DFT results

When AgCu$_{2}$La$_{2}$ (P4/mbm, No. 127) (on the lattice of La2Cu2In) is calculated with PBE (remark: doubtful), the density of states within about 0.2 eV of the Fermi energy is 0.683 states/eV per atom.

When Ge$_{2}$Au$_{2}$Te$_{5}$ (P$\bar{3}$m1, No. 164) is calculated with LDA (remark: doubtful), the density of states within about 0.2 eV of the Fermi energy is 0.411 states/eV per atom.

When ReMoTe$_{4}$ (P$\bar{6}$m2, No. 187) is calculated with rev-vdW-DF2, the density of states within about 0.2 eV of the Fermi energy is 0.616 states/eV per atom, the degree of spin polarisation around E$_{F}$ is 16.41 % and the largest atomic spin magnetic moment is 0.374 μB.

We ran PBEsol on MoW$_{6}$Ta (P2/m, No. 10) (+2% biaxial strain in the (001) plane) and found that its density of states within about 0.2 eV of the Fermi energy is 0.420 states/eV per atom, its strain energy is 19.06 meV/atom and its mean in-plane stress (negative in compression) is 9.675 GPa.